{"compound": "a-InGaZnO (In:Ga:Zn = 2:1:1)", "system": "Zn atom (bonded to 4 O at 1.90 to 2.11 Å), defect-free, quenched sample 7", "method": "HSE06 on r2SCAN geometries", "remark": "such values missed their lab check; a learned potential made the glass", "⁶⁷Zn quadrupole coupling C_Q (eQV_zz/h) [MHz]": 30.8}
{"compound": "a-InGaZnO (In:Ga:Zn = 1:3:6)", "system": "Ga atom (bonded to 4 O; 3.05 Å from the defect) at an O vacancy (charge 0; the missing O was bonded to 1 Ga and 3 Zn; nearest metals Zn at 2.1 Å, Zn at 2.1 Å, Zn at 2.5 Å, Ga at 2.6 Å and Ga at 3.1 Å)", "method": "r2SCAN", "remark": "not checked against measurements; a learned potential made the glass; with the core hole its sign may differ", "initial-state Ga 1s core-level binding energy shift relative to the Ga average in the defect-free film [eV]": -0.07, "Ga 1s BE shift (initial state only, same atom, defective minus pristine) [eV]": -0.35}
{"compound": "clean TiN (100) facet", "system": "tricarbonyl(trimethylenemethane)ruthenium adsorbed on a full inhibitor layer of CF3COOH (bound by CF3COOH → C2O2F3* + ½ H2; 5.6 per nm²), less one molecule per cell,, 1.78 nm² cell", "method": "r2SCAN+rVV10", "remark": "its electronic state is in doubt", "nearest-neighbour distance from the molecule's H to inhibitor F [Å]": 2.31, "z-position of the precursor Ru relative to the top heavy atom of the undisturbed layer [Å]": 1.8, "Bader charge of the adsorbate [e]": 0.03}
{"compound": "rhombohedral ZnInGaO4", "space_group": "R3m, No. 160", "system": "Au(Ga), ordered model, neutral", "method": "r2SCAN", "Au self-force constant along the softest principal axis [eV/Å²]": 7.5, "intermediate principal on-site spring constant k_mid of gold [eV/Å²]": 30.0, "on-site IFC of Au (stiffest axis) [eV/Å²]": 36.4}
{"compound": "the reaction CHC(O)CC(C)O* + O* → CC(O)CC(C)O* + OH* on Mo(321)", "method": "harmonic transition-state theory on optB88-vdW//rev-vdW-DF2", "remark": "the same calculation in rev-vdW-DF2 missed its lab check on barriers", "lg(kf/s⁻¹) at 200 °C, site-normalised, unit coverages": -3.6, "lg(kf/s⁻¹) at 300 °C, site-normalised, unit coverages": -0.6, "lg(kf/s⁻¹) at 400 °C, site-normalised, unit coverages": 1.5, "log10 of the reverse reaction rate per site in s⁻¹ at unit coverages and 300 °C": 6.3}
{"compound": "Ru(0001) surface with a 1/4 ML p(2×2) oxygen adlayer in hcp hollow sites", "system": "surface O atom (bonded to Ru, and to Si of the adsorbate; 0.9 Å above the adsorbate-free surface's top heavy atom) beside reacted SiH3 (split into SiH2 (on O and Ru) and H (on Ru)), coverage 0.99 per nm²", "method": "r2SCAN ΔSCF on r2SCAN+rVV10 geometries", "remark": "its lab check passed, but had no case like this; other products may be lower", "O 1s core-level binding energy (CLBE, Fermi-level reference, aligned to one measured peak) [eV]": 529.01}
{"compound": "bare C54-TiSi2(001)", "system": "surface Si atom (bonded to 2 Si and 4 Ti, and to Ta of the adsorbate; 0.1 Å below the adsorbate-free surface's top heavy atom) beside reacted Ta(NMe2)5 (split into C8H24N4Ta (on Si and Ti) and C2H6N (on Ti)), coverage 0.64 per nm²", "method": "r2SCAN ΔSCF on r2SCAN+rVV10 geometries", "remark": "its lab check passed, but had no case like this; the thin slab distorts; the surface is metastable, as it has a lower form; other products may be lower", "Si 2p3/2 core-level binding energy (CLBE, Fermi-level reference, aligned to one measured peak) [eV]": 98.83, "Si 2p3/2 core-level shift with respect to the substrate line [eV]": -0.14, "initial-state component of the Si 2p3/2 binding energy shift with respect to the substrate line [eV]": -0.11, "final-state contribution to the Si 2p3/2 core-level shift relative to the substrate peak [eV]": -0.03}
{"compound": "metal/barrier/metal stack of bcc Mo(110), 3 atomic planes of Ta-terminated NaCl-structure TaN(111), and bcc Mo(110)", "system": "listed from the bottom up, matched at 6:5:6 surface cells, strained by up to 0.9%, each crystal's close-packed rows turned from the last one's by 19° then 19°", "method": "r2SCAN + Landauer transport", "remark": "this method missed its lab check on sharp joins of pure metals; an idealized interface", "specific resistance [fΩ m²]": 1.65, "mean electron reflection probability [%]": 65.9, "ballistic Landauer conductance per unit area [×10¹⁵ S/m²]": 0.4005}
{"compound": "amorphous indium gallium oxide with an atomic In:Ga ratio of 1:1", "system": "In atom (neighbours O at 2.10, 2.16, 2.20, 2.22 and 2.57 Å; H at 1.91 Å; nearest metal In at 3.22 Å; 1.91 Å from the defect) at an O vacancy holding one H (charge +1; as H on metal; the missing O was bonded to 4 In; nearest metals In at 2.2 Å, In at 2.3 Å, In at 2.4 Å, In at 2.5 Å and In at 3.7 Å)", "method": "r2SCAN ΔSCF", "remark": "not checked against measurements; a learned potential made the glass; without the cell's charged background, about 0.2 eV higher per unit of positive charge", "ΔBE(In 3d) relative to the In mean in the defect-free film [eV]": 0.06}
{"compound": "the reaction C2H4* → CH2CH* + H* on Al-terminated γ-TiAl(110)", "method": "RPBE//rev-vdW-DF2", "TS energy vs. gas-phase reactant [eV]": 0.97}
{"compound": "isolated Sn atom dissolved in sp²-bonded a-BN", "system": "charge +2, Fermi level at mid-gap, mean over cells' lowest sites", "method": "DD-PBE0 on r2SCAN geometries", "remark": "not checked against measurements; the glass is a bond-switching model; the glass settled further in some cells; this method may prefer other sites", "solution energy with a gas-phase Sn atom as reference [eV]": -2.47}
{"compound": "α-PdCl2(110) slab", "system": "reaction Pd(CO)2* + 2 Cl* → Pd vacancy + PdCl2(CO)2(g) at a top Pd atom (originally bonded to 4 Cl), 1.55 nm² cell", "method": "RPBE//r2SCAN+rVV10", "remark": "not checked against measurements; a state may be metastable", "E_des of the etch product [eV]": 0.08}
{"compound": "non-polar orthorhombic (Pbcn) HfO2 with Zr on 75% of the cation sites, with the dopants filling adjacent cation planes in turn, normal to the polar phase's a axis", "system": "stress-free, Zr24Hf8O64 cell", "method": "PBEsol", "remark": "not checked against measurements", "E − E_Pca2_1 [meV per formula unit]": 96.8}
{"compound": "(2×1) Si(100) with one hydrogen atom chemisorbed on each atom of the surface dimers", "system": "etch step (*Si)2(*SiH)SiH + HCl(g) → (*Si)(*SiH)SiHCl + *SiH (HCl breaking the Si-Si back bond; biaxially strained by +2%), 1.23 nm² cell", "method": "transition-state theory on rev-vdW-DF2//r2SCAN+rVV10", "remark": "r2SCAN+rVV10 missed its lab check on barriers", "log10 of the forward rate per vacant site (s⁻¹) from the gas at a reactant partial pressure of 1 Torr and 25 °C": -12.5, "log10 of the forward rate per vacant site (s⁻¹) from the gas at a reactant partial pressure of 1 Torr and 250 °C": -5.8, "log10 of the forward rate per vacant site (s⁻¹) from the gas at a reactant partial pressure of 1 Torr and 600 °C": -2.1, "log₁₀ of the surface reaction rate constant k (s⁻¹) from the adsorbed state at 25 °C": -6.4, "log₁₀ of the surface reaction rate constant k (s⁻¹) from the adsorbed state at 250 °C": 1.5}
{"compound": "amorphous HfO2 with 6.7 OH per nm²", "system": "reaction O-[C4H12NSi]* + HfCp(NMe2)3 → O-Hf(C5H5)(NMe2)2* + [C4H12NSi]NMe2 (HfCp(NMe2)3 = (cyclopentadienyl)tris(dimethylamido)hafnium) at a full inhibitor layer of bis(dimethylamino)dimethylsilane (bound by SiMe2(NMe2)2 + H* → SiC4H12N* + C2H7N; 1.7 per nm²), less one molecule per cell,, 1.19 nm² cell", "method": "r2SCAN+rVV10", "remark": "not checked against measurements; one patch of a glass that a learned potential made", "reaction energy to the adsorbed products, relative to the separated reactants [eV]": -1.20, "reaction energy from the separated reactants to the separated products [eV]": 0.02}
{"compound": "gas-phase DEA reaction SiOBr + e⁻ → SiBr⁻ + O", "method": "B2GP-PLYP-D3(BJ)//ωB97X-D3(BJ)", "remark": "not checked against measurements", "thermodynamic energy threshold E_thr at 0 K [eV]": 4.32}
{"compound": "molybdenite (MoS2)", "space_group": "P6_3/mmc, No. 194", "system": "Si(i)", "method": "HSE06", "remark": "a lower state may be missing; this method missed its lab check on levels", "zero-phonon line for hole capture in charge state +1 [eV]": 0.82, "lattice relaxation energy for hole capture by the +1 charge state [eV]": 0.04, "emission peak energy for radiative hole capture in charge state +1 [eV]": 0.78, "emission bandwidth at 300 K for hole capture by a center of charge +1 [eV]": 0.10}
{"compound": "interstitial N at the coincidence interface of tetragonal MoSi2(110) with Ti(0001)", "system": "one solute atom per 0.71 nm², matched at 4:9 surface cells, rotated by 0.1°, Ti strained by 2.8% and 2.5%", "method": "r2SCAN", "remark": "not checked against measurements; an idealized interface, with no sites tried inside the Ti; the conductor would break within itself first", "free-surface segregation energy from an interstitial site in bulk MoSi2 (negative if bound) (solute on the Ti fracture surface) [eV]": -6.35}
{"compound": "single Mo atom on freestanding pristine monolayer SnS2 in the 1T phase", "system": "where it lands, in a periodic sheet of 48 atoms", "method": "r2SCAN+rVV10", "remark": "the spin state depends on the k-mesh", "highest occupied level relative to vacuum on the atom side [eV]": -5.33, "ε_LUMO relative to E_vac on the atom's side [eV]": -5.07}
{"compound": "trimethyl(pyrrolidino)silane adsorbed on amorphous SiO2 with 4.1 OH per nm²", "system": "coverage 0.69 per nm², reacted: SiC7H18N (with H from the surface, unbound)", "method": "ωB97M-V//r2SCAN+rVV10", "remark": "the same calculation in r2SCAN+rVV10 missed its lab check; one small patch, and a learned potential made the glass; the surface is metastable, as it has a lower form; other products may be lower", "energy of reactive adsorption from the gas phase, negative for exothermic adsorption [eV]": -1.16}
{"compound": "a-InGaZnO (In:Ga:Zn = 2:3:1)", "system": "O atom (bonded to 3 In and 1 Ga; 2.89 Å from the defect) at interstitial H (charge +1; as a hydroxyl; nearest metals Ga at 2.4 Å, Ga at 2.7 Å, In at 2.7 Å, Zn at 2.8 Å and Ga at 2.9 Å)", "method": "r2SCAN", "remark": "such values missed their lab check; a learned potential made the glass", "¹⁷O NMR quadrupolar coupling parameter C_Q [MHz]": -3.42, "electric-field-gradient (EFG) asymmetry η": 0.56}
{"compound": "H_i point defect near the interface of a-Al2O3 on a-In3GaZn2O8", "system": "5.3 Å into the amorphous In3GaZn2O8 from interface 1, bonded to 1 O at charge +1, bonded to 1 In + 1 Zn at charge -1", "method": "TASK", "remark": "one site in one model; one charge is only metastable; the same calculation in HSE06 missed its lab check", "thermodynamic transition level ε(+1/-1) relative to the valence band maximum of amorphous In3GaZn2O8 [eV]": 2.65}
{"compound": "protonolysis reaction IrF6(g) + N2H4(g) → Ir(NH2NH)F5(g) + HF(g)", "method": "transition-state theory with Eckart tunneling on r2SCAN-D4//ωB97X-D3(BJ)", "remark": "the same calculation in ωB97M-V missed its lab check on rates; in ωB97M-V at 300 °C it's limited by collisions, so only an upper bound; spin-contaminated; one step's saddle wasn't found in DFT; needs a change of spin, so may be far slower; overstated, as the saddle lies below the reactants; strong spin-orbit coupling is left out", "decadic logarithm of the limiting high-pressure rate coefficient k∞ (cm³ molecule⁻¹ s⁻¹) for reaction on the doublet surface at 100 °C": -9.4, "decadic logarithm of the limiting high-pressure rate coefficient k∞ (cm³ molecule⁻¹ s⁻¹) for reaction on the doublet surface at 200 °C": -9.3, "decadic logarithm of the limiting high-pressure rate coefficient k∞ (cm³ molecule⁻¹ s⁻¹) for reaction on the doublet surface at 300 °C": -9.3, "decadic logarithm of the limiting high-pressure rate coefficient k∞ (cm³ molecule⁻¹ s⁻¹) for reaction on the doublet surface at 400 °C": -9.3}
{"compound": "hexagonal GaN", "system": "Fe(Ga)–H(i) pair, charge 0, spin 2, about Cs symmetry, nucleus: H with 1 N at 1.02 Å and 1 Fe at 1.87 Å, part of the defect, 1.87 Å from the atom with the most spin", "method": "PBEsol on HSE06 geometries", "isotropic ¹H HFCC a_iso [MHz]": -0.75, "¹H anisotropic hyperfine constant b (A∥ = a + 2b) [MHz]": 9.09, "integrated spin magnetization in the atom's Voronoi volume [electrons]": 0.016}